Computed values

orthorhombic ZnNiSnO4 (space group Imma) by r²SCAN+U => calculated VBM–CBM gap 1.56 eV
trigonal MgCd3Sb8Si2Br16 (space group P-3m1) by r²SCAN+rVV10 => calculated VBM–CBM gap 0.63 eV
triclinic Cs6Pb5AuBr18 (space group P-1) by r²SCAN+rVV10 (remark: the magnetic order is undecided) => maximum on-site magnetic moment 0.39 μ_B, spontaneous magnetization 0.00 T, absolute spin polarisation at the Fermi level 0.00 %, energy advantage of parallel spin alignment over the best alternative arrangement -2 meV per magnetic atom
tetragonal Zr4InGa11(111) slab (space group I4/mmm) by r²SCAN => adsorption energy of intact CH4 (r²SCAN) -0.13 eV
monoclinic MgNi8Zn10Ga2Ge3(001) slab (space group Cm) by RPBE (remark: on the MgNi2 side of (001), C next to Ni, O to Mg, Ni and Zn) => RPBE dissociative adsorption energy of CO2 (adjacent fragments) 0.08 eV
tetragonal CsW4Ni20Cu4Te4 (space group P4/mmm) by r²SCAN+rVV10 => mean surface energy of the equilibrium morphology 0.69 J/m², dominant facet family's share of the equilibrium crystal shape (ECS) area 70 %, equilibrium morphology flatness 4.64, elongation of the Wulff shape 1, equilibrium morphology sphericity 0.64, formation energy of a 5-nanometer particle 0.035 eV atom⁻¹
tetragonal KSr4Ti2Ta6Ru16Sn8 (space group I4/mmm), pair: Ta Ti by a learned potential, in random cells that it relaxed and DFT didn't => E_ord (MLIP energies, cells relaxed with the MLIP and not DFT) 4 meV atom⁻¹
Li4GeTeSe3 (space group Pmn21) by r²SCAN+rVV10 => density ρ 3.61 g cm⁻³, decomposition energy (negative if stable) 18 meV atom⁻¹, cohesive energy 3.36 eV atom⁻¹
monoclinic LuTe3 (space group P21) by r²SCAN+rVV10 => magnetization M 0.00 μB per atom
CsTa4Si8N16 (space group P-6m2) by r²SCAN+rVV10 => magnetization M 0.00 μB per atom
ZrCoGaAl4 (space group P4/mmm) by r²SCAN => elastic shear modulus 84 GPa, E 205 GPa
Ga17As15 (space group I-43m) by r²SCAN+rVV10 => bulk modulus 72 GPa